{"compound": "adsorbate-free monoclinic ZrO2(-111) surface", "system": "ordered monolayer of the carboxylic acid C7H5F9O2 (R-COOH → RCOO* + H*, R = 1H,1H,2H,2H-perfluorohexyl, H* on a surface anion), packing density 2.25 molecules/nm², 1 per supercell", "method": "r²SCAN+rVV10 on rev-vdW-DF2 geometries", "remark": "this kind of calculation missed its lab check; such changes were mostly too negative", "surface-dipole contribution to the work function change on coating (vacuum-level step, no band bending) [eV]": -0.67}
{"compound": "Ge(100)-(2×1), with one H on each dimer atom", "system": "ordered monolayer of the alkene C13H27N (Ge-H* + R-CH=CH2 → Ge-CH2CH2R*, R = 11-aminoundecyl), 3.13 molecules per nm², 1 per cell", "method": "optB88-vdW on rev-vdW-DF2 geometries", "remark": "this kind of calculation missed its lab check; such changes were mostly too negative", "surface-dipole contribution to the work function change on coating (vacuum-level step, no band bending) [eV]": -1.32}